{"compound": "3C-SiC", "system": "Mo_Si, 3C polytype, charge 0, spin 1, about Td symmetry, nucleus: Si with 4 C at 1.87 to 1.89 Å, 3.12 Å from the atom with the most spin, mean of 12 alike", "method": "DD-PBE0 on HSE06 geometries", "remark": "the isotropic part lacks core polarization", "Si-29 contact hyperfine constant [MHz]": -24.8, "anisotropic part b of the silicon-29 hyperfine interaction (where A∥ = a + 2b) [MHz]": -1.46}